DFT results

tetragonal Al3Hf [#139], hop of a host Hf atom into an adjacent Hf vacancy, D0_22, d = 3.92 Å, Δ(x, y, z) = (0, -1, 0) in fractional coordinates; DFT-PBEsol (remark: not checked against measurements; may depend on the cell's size; another atom leaves its site on the way); activation barrier for the jump: 4.19 eV